{"formula": "CsNbB2O6", "sg": "Pmn21", "case": "interstitial B, in the growth that favours it most", "xc": "r2SCAN with HSE06 band edges", "formation energy with Fermi level at valence band top (charge +3) [eV]": -8.70, "formation energy with Fermi level at valence band top (charge +2) [eV]": -5.58, "formation energy with Fermi level at valence band top (charge -1) [eV]": 8.14}
{"formula": "C14H20MnN2O14", "sg": "P-1", "xc": "r2SCAN + spin-orbit coupling", "magnetic anisotropy constant [MJ/m³]": 0.0010, "magnetic anisotropy energy [meV per magnetic atom]": 0.0030}
{"formula": "AuLi3O2", "sg": "P42/mnm", "xc": "r2SCAN", "field gradient Vzz (Au) [×10²¹ V/m²]": -49.8, "field gradient's asymmetry (Au)": 0.07, "quadrupole coupling size (Au) [MHz]": 658, "highest NQR line (Au) [MHz]": 329}
{"formula": "Ga2Cu5Mn", "sg": "P4/mmm", "xc": "r2SCAN + spin-orbit coupling", "orbital moments (spins along c, Mn) [μB]": 0.013, "orbital moments (spins along a, Mn) [μB]": 0.008}
{"formula": "Rh5Cr2Mo", "sg": "I4/mmm", "xc": "r2SCAN + spin-orbit coupling", "orbital moments (spins along c, Cr) [μB]": -0.004, "orbital moments (spins along a, Cr) [μB]": 0.005}
{"formula": "Pt8IrV2", "sg": "C2/m", "xc": "r2SCAN", "field gradient's asymmetry (V)": 0.32, "field gradient Vzz (Ir) [×10²¹ V/m²]": 3.44, "field gradient's asymmetry (Ir)": 0.14}
{"formula": "Pd6Co2Fe", "sg": "C2/m", "xc": "r2SCAN + spin-orbit coupling", "orbital moments (spins along b, Fe) [μB]": 0.054, "orbital moments (spins along [1 0 −4], Fe) [μB]": 0.051, "orbital moments (spins along [1 0 −4], Co) [μB]": 0.078}
{"formula": "Fe3HfGe2", "sg": "P63/mmc", "xc": "r2SCAN + spin-orbit coupling", "magnetic anisotropy constant [MJ/m³]": -0.17, "magnetic anisotropy energy [meV per magnetic atom]": -0.030}
{"formula": "BaCaAu2In", "sg": "I-4m2", "xc": "r2SCAN", "field gradient Vzz (Au) [×10²¹ V/m²]": 34.8, "field gradient's asymmetry (Au)": 0.52, "quadrupole coupling size (Au) [MHz]": 460, "highest NQR line (Au) [MHz]": 240}
{"formula": "hexagonal WSe2(0001) on rhombohedral GeSb2Te4(0001)", "xc": "r2SCAN+rVV10 with HSE06 band edges", "remark": "this method missed its lab check", "valence offset (film less substrate) [eV]": -0.40, "conduction offset (film less substrate) [eV]": 0.87}
{"formula": "MnKSb", "sg": "P4/nmm", "xc": "r2SCAN + spin-orbit coupling", "orbital moments (spins along c, Mn) [μB]": 0.034, "orbital moments (spins along a, Mn) [μB]": 0.024}
{"formula": "HgP2", "sg": "P63/mmc", "xc": "HSE06", "calculated band gap with spin-orbit coupling [eV]": 0.28}
{"formula": "Ti2PbO6", "sg": "C2/m", "case": "O_{i}, in equilibrium with the phases into which the crystal would decompose", "xc": "r2SCAN with HSE06 band edges", "formation energy with Fermi level in mid gap [eV]": 0.71}
{"formula": "Na3Zn2AuO6", "sg": "C2/m", "xc": "r2SCAN", "field gradient Vzz (Au) [×10²¹ V/m²]": 1.64, "field gradient's asymmetry (Au)": 0.53}
{"formula": "ZrBaN2", "sg": "P4/nmm", "case": "La_{Ba}, in the growth that favours it most", "xc": "r2SCAN with HSE06 band edges", "remark": "further charges may be stable", "formation energy with Fermi level at valence band top (charge 0) [eV]": 0.45}
{"formula": "Pu3URb4S8", "sg": "R-3m", "xc": "r2SCAN+rVV10", "formation energy [eV per atom]": -1.92}